rhombohedral Sc2GaC (R3m) by HSE06 → mean atomic volume 17 A^3/atom
monoclinic Sn2Sb2Te4Se (Cm) by r²SCAN → mean atomic volume 33 A^3/atom
RbScGeBr3Cl3 (P1) by LDA (remark: doubtful: it relaxed to a cell whose proportions differ from the given one's by over 8%) → mean atomic volume 29 A^3/atom
tetragonal ordered BeS0.8Te0.2 (I-4m2) by HSE06 → mean atomic volume 16 A^3/atom